Calculated properties

LaLuO3 (P3m1, trigonal) by GGA-PBEsol -> K0 137 GPa
Na2Co3P2Cl2 (C2/c, monoclinic) by PET-OMat-S (machine-learned potential) -> K0 21 GPa
InGaNAs (Cm) by MACE-MPA-0+D3(BJ) (machine-learned potential) -> K0 61 GPa
Ba2RuTaO6 (P4/mmm, tetragonal) by GGA-PBEsol -> K0 183 GPa
Li4PdCdAl2 (R3m, rhombohedral) by PET-OMAD-S (machine-learned potential) -> K0 56 GPa
LaFeO2S (P4/mmm, tetragonal) by SevenNet-l3i5 (machine-learned potential) -> K0 105 GPa
VMoSe2 (P-3m1, trigonal) by MACE-MPA-0 (machine-learned potential) -> K0 80 GPa
ordered ZnS0.5Se0.5 (P-4m2, tetragonal) by GGA-PBEsol -> K0 79 GPa
Hf3TaC4 (Pm-3m, cubic) by GGA-PBEsol -> K0 279 GPa
GaBP2 (P-4m2, tetragonal) by GGA-PBE -> K0 109 GPa
AgSe3 (P4/mmm, tetragonal) by r²SCAN -> K0 41 GPa
VMoC2 (P4/mmm, tetragonal), on the lattice of VNbC2 by GGA-PBEsol -> K0 274 GPa
In3GaTe4 (P3m1) by PBE+D3(BJ) -> K0 24 GPa
Mo2Ti2CN3 (P3m1) by MACE-MPA-0 (machine-learned potential) -> K0 335 GPa
WMoO6 (P4/mmm) by PET-OMAD-S (machine-learned potential) -> K0 224 GPa
Pd2Ni2GeSi (P-6, hexagonal) by SevenNet-l3i5 (machine-learned potential) -> K0 174 GPa